scalar-relativistic CCSD(T) run on isolated neutral Ar–I diatomic system, lowest-energy electronic solution found, vs. two non-interacting atoms (remark: not checked against measurements) finished: interaction potential at an internuclear distance of 1.5 Å = 29.36 eV, interaction potential at an internuclear distance of 1.6 Å = 21.00 eV, interaction potential at an internuclear distance of 1.8 Å = 11.09 eV, interaction potential at an internuclear distance of 2 Å = 5.821 eV, interaction potential at an internuclear distance of 2.2 Å = 3.010 eV, interaction potential at an internuclear distance of 2.4 Å = 1.525 eV
detailed balance with unit sticking on r2SCAN+rVV10//rev-vdW-DF2 run on CH2NH on the (111) surface of molybdenum (remark: the same calculation in rev-vdW-DF2 missed its lab check on binding energies) finished: log10 of the desorption rate constant in s⁻¹ at 200 °C = -10.0, log10 of the desorption rate constant in s⁻¹ at 300 °C = -5.2, log10 of the desorption rate constant in s⁻¹ at 400 °C = -1.9
binary-encounter-Bethe (BEB) theory on Hartree-Fock orbitals with an ωB97M-V threshold run on gaseous WCl2Br2, name: dibromodichlorotungsten (remark: not checked against measurements; Hartree-Fock's electronic state may differ from DFT's) finished: electron-impact total ionization cross section (TICS) at 70 eV = 17.7 Å², electron-impact total ionization cross section (TICS) at 100 eV = 16.9 Å², electron-impact total ionization cross section (TICS) at 200 eV = 13.0 Å², electron-impact total ionization cross section (TICS) at 500 eV = 7.48 Å², electron-impact total ionization cross section (TICS) at 1000 eV = 4.49 Å²
RPBE on rescaled PBEsol geometries run on RuAl [Pm-3m], (3 -1 1) surface, unreconstructed, vicinal to Al-ended (100), lowest-energy edge termination in PBEsol at midway chemical potentials, whose least coordinated atom is Al with 6 neighbours, stoichiometric (remark: not checked against measurements) finished: surface energy per unit area (chemical potentials midway between the pure elements' limits) = 1.67 J m⁻²